When ordered InGa$_{0.5}$Al$_{0.5}$O$_{3}$ [Cm, #8] (+1% equibiaxial strain in (001)) is calculated with LDA, the hole effective mass (harmonic mean over directions) is 3.075 m0.
We ran RPBE on manganous pyrophosphate [P2$_{1}$/c, #14] (-1.6% equibiaxial strain in (001)) (remark: not the ground state) and found that its hole effective mass (harmonic mean over directions) is 1.697 m0 and its maximum site-projected spin moment is 4.563 Bohr magnetons.
We ran PBEsol on Hf2ZrGeO8 [P2] (remark: doubtful) and found that its hole effective mass (harmonic mean over directions) is 4.405 m0.
When O$_{6}$SnSr$_{2}$Zr [P4/m, #83] (+0.5% equibiaxial strain in (110)) is calculated with PBEsol, the hole effective mass (harmonic mean over directions) is 1.129 m0, the strain energy is 0.627 meV/atom and the direction-averaged in-plane stress σ$_{ip}$ (positive for tension) is 1.736 GPa.
When IIn$_{2}$P [P$\bar{6}$m2, #187] (1 GPa) is calculated with rev-vdW-DF2, the hole effective mass (harmonic mean over directions) is 0.743 m0.
When disodium tellurite [Pma2, #28] (+0.75% uniaxial deformation along [100]) is calculated with PBE, the hole effective mass (harmonic mean over directions) is 1.786 m0.
We ran PBEsol on ordered Cd$_{0.25}$Zn$_{0.75}$Se$_{0.25}$Te$_{0.75}$ [P3m1, #156] (remark: doubtful: the gap is so narrow that the bands may be inverted) and found that its hole effective mass (harmonic mean over directions) is 0.177 m0.
When ordered W$_{0.5}$Mo$_{0.5}$SeTe [Cm, #8] (-1.2% uniaxial deformation along [010]) is calculated with rev-vdW-DF2 (remark: doubtful), the hole effective mass (harmonic mean over directions) is 1.682 m0.
We ran r2SCAN on Cu2GaScO4 [P-3m1] (remark: doubtful) and found that its hole effective mass (harmonic mean over directions) is 1.908 m0.
When silver(I) tellurite [C2/m, #12] (-3% uniaxial deformation along [100]) is calculated with r²SCAN+D4 (remark: doubtful), the hole effective mass (harmonic mean over directions) is 1.099 m0.
We ran PBEsol on CsI$_{4}$In [Cmmm, #65] and found that its hole effective mass (harmonic mean over directions) is 2.272 m0.
When Hf$_{2}$O$_{6}$PbSr [Fm$\bar{3}$m, #225] is calculated with PBE (remark: doubtful), the hole effective mass (harmonic mean over directions) is 1.488 m0.
When Al$_{4}$MgO$_{8}$Sn [C2/m, #12] is calculated with PBEsol (remark: doubtful), the hole effective mass (harmonic mean over directions) is 1.298 m0.
We ran LDA on ordered ZnSe$_{0.4}$Te$_{0.6}$ [I$\bar{4}$m2, #119] and found that its hole effective mass (harmonic mean over directions) is 0.184 m0.
We ran PBEsol+D3(BJ) on CdGaInTe$_{4}$ [P222, #16] and found that its hole effective mass (harmonic mean over directions) is 0.223 m0, its polycrystalline shear modulus in the Voigt-Reuss-Hill approximation is 17.78 GPa, its isotropic Young's modulus in the Voigt–Reuss–Hill (VRH) scheme is 46.69 GPa, its Poisson's ratio (Voigt–Reuss–Hill average) is 0.313 and its v$_{L}$ (polycrystal) is 3.276 km/s.
We ran LDA on GaInO$_{3}$ [R$\bar{3}$, #148] (under +1.12% shear between [1$\bar{1}$00] and [11$\bar{2}$0]) (remark: doubtful) and found that its hole effective mass (harmonic mean over directions) is 1.651 m0.